Simulation summary

formula & space group & case & functional & remark & result \\
\hline
L12 Cu₃Pd & - & Fe replacing Cu, 1 out of 24 & DFT (PBEsol) & - & density of states within about 0.4 eV of the Fermi level 0.404 states/eV per atom; spin polarisation near the Fermi level -16.54 %; net spin moment of the cell 3.855 μB; largest spin moment on one atom 3.118 μB \\
AlGaNAs & Cm, monoclinic & Sn replacing Ga (next to 3 N), 1 out of 9 & DFT (PBEsol) & - & substitution energy 1.1 eV \\
LaLi₂SbO₄ & Imma, orthorhombic & - & SevenNet-0 (machine-learned potential) & - & energy of formation -2.1 eV per atom \\
Nb5VW4 & P4/mmm & (110) surface, 9.0 Å film & SevenNet-0 (machine-learned potential) & - & surface energy 2.9 J/m² \\
BiSn₇Ni₆ & Pm, monoclinic & - & TM & - & density of states within about 0.4 eV of the Fermi level 0.441 states/eV per atom \\
ordered Sr₀.₅Ca₀.₅AuGa (11-20) surface & P-3m1, trigonal & d_slab = 6.8 Å & DFT (PBEsol) & - & density of states within about 0.2 eV of the Fermi level 0.835 states/eV per atom \\
ordered In₀.₂₅Al₀.₇₅P (010) surface & Cm, monoclinic & d_slab = 7.9 Å & r2SCAN meta-GGA & - & electron affinity 3.7 eV \\
ordered W₀.₅Mo₀.₅Ru₃ (0001) surface & P-3m1, trigonal & d_slab = 8.6 Å & HSEsol & doubtful: it includes the strain energy of another functional's geometry & surface energy 3.0 J/m² \\